Calculated properties

Q: What does PET-OMat-S (machine-learned potential) give for La$_4$Pt$_2$CuAg$_5$ (Fmm2, no. 42)?
A: The maximum phonon frequency at Γ (simulation cell) is 179.6 cm-1.